Computed values

amorphous InGaZnO4, O atom (bonded to 1 In, 1 Ga and 1 Zn; to 1 In, 1 Ga and 2 Zn without the defect; 2.51 Å from the defect) at interstitial H (charge -1; as a hydroxyl; nearest metals Zn at 2.5 Å, Zn at 2.6 Å, In at 2.6 Å, In at 2.8 Å and Ga at 2.9 Å) | r2SCAN meta-GGA (remark: such values missed their lab check; a learned potential made the glass; metals trap two of the electrons, and in HSE06 such forms are almost never as stable as charge +1; includes a lasting rearrangement of the glass; the sign means little, as η is near 1) | oxygen-17 quadrupolar coupling C_Q 2.37 MHz | asymmetry parameter of the nuclear quadrupole interaction 0.96